| Formula | System | Functional | Remark | Change in adsorbate binding energy from the clean surface (positive = weakened, negative = strengthened) [eV] |
|---|---|---|---|---|
| CH3CH2O on Ru(0001) with 1.3 dmpd nm⁻² preadsorbed | 1.59 nm² cell, dmpd: 2,4-dimethylpentadienyl | optB88-vdW//rev-vdW-DF2 | the same calculation in rev-vdW-DF2 missed its lab check on clean surfaces; the clean surface's cell may differ in width | 0.15 |
| TaF4 adsorbed on Si-terminated TaSi2(10-12) with 15.7 × 10¹⁴ atoms/cm² of predeposited Si | 1.53 nm² cell | r2SCAN+rVV10//rev-vdW-DF2 | the same calculation in rev-vdW-DF2 missed its lab check on clean surfaces; the surface itself rearranges; the layer rearranges into a lower form than its reference; the layer is metastable; the clean surface was searched harder than the layer | 0.62 |
| IrCl3 adsorbed on Ir(111) precovered with 7.8 Cl per nm² | 1.03 nm² cell | rev-vdW-DF2 | this method missed its lab check on clean surfaces; the layer rearranges into a higher form than its reference, and a lower one may exist; an adsorbed state may be short-lived; it may split as it lands; the search may have missed a lower arrangement of the layer | 2.25 |
| MoO2(acac)2 adsorbed on Mo(110) precovered with 9.1 NH per nm² | 1.75 nm² cell, acac: acetylacetonate | RPBE//rev-vdW-DF2 | the same calculation in rev-vdW-DF2 missed its lab check on clean surfaces; the layer rearranges into a higher form than its reference, and a lower one may exist; an adsorbed state may be short-lived; the layer has a lower arrangement that the search missed | 1.98 |
| MoOCl4* on N(CH3)2-precovered Si-terminated t-MoSi2(112) (3.2 N(CH3)2 per nm²) | 1.24 nm² cell | optB88-vdW//rev-vdW-DF2 | the same calculation in rev-vdW-DF2 missed its lab check on clean surfaces; the surface itself rearranges; it may split as it lands | 0.19 |
| Al(C2H5)3 adsorbed on Al-terminated Al3Ta(110) precovered with 2.9 N(CH3)2 per nm² | 1.4 nm² cell | rev-vdW-DF2 | this method missed its lab check on clean surfaces; it may split as it lands; an adsorbed state may be short-lived; it binds differently on the clean surface | 0.78 |
| Rh(Me-amd)(CO)2 adsorbed on Rh(111) precovered with 10.2 O per nm² | 1.57 nm² cell, Me-amd: N,N'-dimethylacetamidinate | r2SCAN+rVV10//rev-vdW-DF2 | the same calculation in rev-vdW-DF2 missed its lab check on clean surfaces; a ligand is bound by another atom than usual; the slab's lower magnetic state isn't used | 1.61 |
| atomic I adsorbed on Co/Si-terminated CoSi(100) precovered with 3.2 Me-amd per nm² | 1.56 nm² cell, Me-amd: N,N'-dimethylacetamidinate | RPBE//rev-vdW-DF2 | the same calculation in rev-vdW-DF2 missed its lab check on clean surfaces; the layer has a lower arrangement that the search missed; the clean surface's cell may differ in width | 0.70 |